HSE06 (relaxed in HSE06) gives V_O in amorphous In-Ga-Sn-O (In:Ga:Sn = 1:1:1 at. ratio) (remark: a learned potential made the glass; probably too shallow; leaves out levels buried in the valence band; some of its traps are shallow in r2SCAN, and may ionise in a larger cell) a standard deviation across sites of the occupied Kohn–Sham defect state energy, in the 0 charge state of 0.29 eV.